compound  case  theory  remark  result
otherwise H-covered GaN(0001)  reaction B(C2H5)3(g) + NH2* → NH(B(C2H5)2)* + C2H6(g) (exchange with a surface group; the two bonds swap partners) at a surface Ga atom, H on three top atoms in four, a neighbouring Ga bears H, 1.05 nm² cell  HSE06-D3(BJ)//r2SCAN+rVV10  not checked against measurements; the surface rearranged as it relaxed  adsorption energy of the reactant before it reacts (negative values mean binding) -1.30 eV; ΔE_rxn from the separated reactants to the separated products -1.06 eV; reaction energy to the adsorbed product state, referenced to the separated reactants, before desorption -1.65 eV; E_des (product) 0.59 eV
low-cristobalite SiO2(101) carrying 4.9 single (Q³) SiOH groups per 100 Å²  reaction O-WF5* + iPrOH → O-WF4(OiPr)* + HF (co-reactant's ligand exchange; following O-H* + WF6 → O-WF5* + HF; the grafted W is bonded to one O of the surface), 1.63 nm² supercell  RPBE//r2SCAN+rVV10  not checked against measurements  ΔE_ads of the pre-reaction complex (negative when bound) -0.36 eV; ΔE_rxn (separated reactants → separated products) 0.11 eV; E(separated products) − E(separated reactants) at the best site found 0.11 eV; ΔE_rxn from separated reactants to products still adsorbed on the surface 0.08 eV; energy cost of releasing the product molecule from the surface into the gas phase 0.03 eV
monoclinic HfO2(-111) bearing 2.3 terminal OH, 2.3 bridging OH and 2.3 H2O per nm² (hydroxylated)  reaction O-H* + WF6 → O-WF5* + HF (first ligand exchange), 1.31 nm² supercell  RPBE//r2SCAN+rVV10  not checked against measurements; includes a rearrangement of the surface  ΔE_ads of the pre-reaction complex (negative when bound) -0.09 eV
chlorinated α-Al2O3(0001), with 5.1 terminal Cl and 5.1 bridging OH per nm²  reaction O-H* + TiCl4 → O-TiCl3* + HCl (first ligand exchange), 1.37 nm² cell  RPBE//r2SCAN+rVV10  not checked against measurements  ΔE_ads of the pre-reaction complex (negative when bound) 0.12 eV; ΔE_rxn (separated reactants → separated products) 3.03 eV; E(separated products) − E(separated reactants) at the best site found 3.24 eV; ΔE_rxn from separated reactants to products still adsorbed on the surface 3.07 eV; energy cost of releasing the product molecule from the surface into the gas phase -0.04 eV
clean Si(111)-(2×2) with adatoms  reaction Si4H10(g) → Si2H5* + Si2H5* (dissociative adsorption; Si2H5 goes to the Si rest atom and Si2H5 to the Si adatom) at an adatom and the nearest rest atom (bare Si and bare Si), 1.54 nm² surface cell  RPBE//r2SCAN+rVV10  not checked against measurements  adsorption energy of the reactant before it reacts (negative values mean binding) 0.33 eV; reaction energy from separated reactants to product -1.36 eV
hydroxylated hexagonal La2O3(0001), with 10.0 OH per nm²  etch step *La + *OH + HF(g) → *La-F + H2O(g) (HF turning OH into H2O), 1.20 nm² cell  r2SCAN+rVV10  not checked against measurements; the surface has many forms, and lower ones may exist; the surface is metastable, as it has a lower form  ΔE_ads prior to reaction (< 0 when bound) -1.10 eV; ΔE (separated reactants → separated products) -0.74 eV; ΔEr for the most favorable site identified (isolated reactants → isolated products) -0.90 eV; E(adsorbed products) − E(separated reactants) -1.43 eV
bare GaAs(110) surface  reaction CBr4(g) → CBr3* + Br* (dissociative adsorption; CBr3 goes to the As atom and Br to the Ga atom) at two top atoms that face each other across a trough (bare Ga and bare As), 1.35 nm² surface cell  r2SCAN+rVV10  not checked against measurements  adsorption energy of the reactant before it reacts (negative values mean binding) -0.65 eV; reaction energy from separated reactants to product -1.76 eV
Ge(110), with one H on each top Ge atom  etch step (*Ge)(*GeH)2Ge• + CH3Cl(g) → (*Ge)(*GeH)2GeCl + CH3(g) (the dangling bond taking Cl from CH3Cl), 1.36 nm² cell  HSE06-D3(BJ)//r2SCAN+rVV10 with a ωB97M-V cluster correction  not checked against measurements  ΔE_ads prior to reaction (< 0 when bound) -0.23 eV; ΔE (separated reactants → separated products) -0.05 eV; E(adsorbed products) − E(separated reactants) -0.19 eV; energy required to desorb the volatile reaction product 0.14 eV
amorphous ZrF4  ligand transfer F* + SiCl2(CH3)2 → Cl* + SiFCl(CH3)2, which hands Cl to a top Zr atom (originally bonded to 6 F), 1.39 nm² cell  r2SCAN+rVV10  not checked against measurements; one site of one small amorphous model  ΔE_ads before reaction (negative if bound) -0.61 eV; ΔE_rxn (separated reactants → separated products) -0.22 eV; reaction energy to the adsorbed products, referenced to the separated reactants, excluding desorption -0.91 eV; reaction energy of the product desorption step 0.69 eV
Si0.5Ge0.5(100)-(2×1), with one Cl on each dimer atom  etch step H(g) → H (on the site's neighbour Si), with none of the surface's bonds parted (the first reaction of H• near the Si-Si back bond of (*Si)2SiCl2; once the site has reacted with 1 Cl2), near the site: one Si that starts bonded to Si at 2.33, Si at 2.35, Si at 2.35 and Ge at 2.41 Å, 1.22 nm² cell  HSE06-D3(BJ)//r2SCAN+rVV10 with a ωB97M-V cluster correction  not checked against measurements; includes the strain of a crowded layer; one random arrangement of the alloy  ΔE_ads prior to reaction (< 0 when bound) -0.02 eV
AlN(0001) with H covering the rest of the surface  reaction N2H4(g) + C2H5* → N2H3* + C2H6(g) (exchange with a surface group; the molecule's H atom bonds to the surface group's C atom, and the rest of the molecule stays on the surface) at a surface Al atom, H on three top atoms in four, a neighbouring Al bears H, 1.00 nm² cell  rev-vdW-DF2//r2SCAN+rVV10  not checked against measurements; the surface rearranged as it relaxed  ΔE_ads of the pre-reaction complex (negative when bound) -2.38 eV; ΔE_rxn (separated reactants → separated products) -2.38 eV; ΔE_rxn from separated reactants to products still adsorbed on the surface -2.95 eV; energy cost of releasing the product molecule from the surface into the gas phase 0.57 eV
pristine NiO(100) surface  etch step SF4(g) → F (on 1 Ni) + SF3 (on 2 Ni and 1 O), with the surface's Ni-O parted (SF4 breaking its S-F bond), 1.38 nm² surface cell  r2SCAN+rVV10  not checked against measurements; no Hubbard U; the adsorbed state is a chemically bound adduct; the path starts from an adduct  ΔE_ads before reaction (negative if bound) -1.17 eV
pristine Rh(111) surface  reaction W(CO)6 → W(CO)5* + CO* (dissociative adsorption), 0.99 nm² surface cell  r2SCAN+rVV10  not checked against measurements; r2SCAN+rVV10's magnetism here may be an artefact  adsorption energy of the reactant before it reacts (negative values mean binding) -3.34 eV; reaction energy from separated reactants to product -4.29 eV
pristine bixbyite In2O3(111)  etch step Cl2(g) → Cl (on 1 In and 1 O) + Cl (on 2 In), with the surface's In-O parted (Cl2 breaking its Cl-Cl bond), 1.78 nm² surface cell  rev-vdW-DF2//r2SCAN+rVV10  not checked against measurements  ΔE_ads prior to reaction (< 0 when bound) -0.58 eV; product energy relative to the separated reactants -1.15 eV; ΔE of the same dissociation, separated reactants to lowest-energy product found, bonding not necessarily as in the equation -1.73 eV
β-Si3N4(10-10) with 4.5 NH2 and 4.5 NH per nm²  etch step (*N)2SiF2 + HF(g) → (*N)SiF3 + *NH (HF breaking the Si-N back bond; once the site has reacted with 1 HF), 1.32 nm² cell  RPBE//r2SCAN+rVV10  not checked against measurements  ΔE_ads prior to reaction (< 0 when bound) -0.56 eV; product energy relative to the separated reactants -0.65 eV
adsorbate-free Ge(001)-(2×1)  reaction H2O(g) → OH* + H* (dissociative adsorption; OH goes to the Ge atom and H to the Sn atom) at the two atoms of one dimer (bare Ge and bare Sn), 2.56 nm² surface cell  rev-vdW-DF2//r2SCAN+rVV10  not checked against measurements  adsorption energy of the reactant before it reacts (negative values mean binding) -0.51 eV; reaction energy from separated reactants to product -0.52 eV
clean mixed-dimer GaP(001)-2×4  reaction H2O(g) → OH* + H* (dissociative adsorption; OH goes to the Ga atom and H to the P atom) at the two atoms of one dimer (bare Ga and bare P), 2.36 nm² supercell  RPBE//r2SCAN+rVV10  not checked against measurements  ΔE_ads of the pre-reaction complex (negative when bound) -0.20 eV; reaction energy ΔE (separated reactants → product) -0.40 eV
(10-10) surface of LaCl3  ligand transfer Cl* + Hacac → acac* + HCl, which hands acac to a top La atom (originally bonded to 8 Cl), 1.96 nm² surface cell  rev-vdW-DF2//r2SCAN+rVV10  not checked against measurements  ΔE_ads before reaction (negative if bound) -1.18 eV; ΔE_rxn (separated reactants → separated products) -0.22 eV; reaction energy to the adsorbed products, referenced to the separated reactants, excluding desorption -0.47 eV; reaction energy of the product desorption step 0.25 eV
anatase TiO2(101) without adsorbates  ligand transfer O* + MoF6 → O-MoF5* + F*, which hands F to a top Ti atom (originally bonded to 5 O), 1.55 nm² surface cell  rev-vdW-DF2//r2SCAN+rVV10  not checked against measurements  ΔE_ads before reaction (negative if bound) -0.39 eV; reaction energy relative to the separated reactants -1.69 eV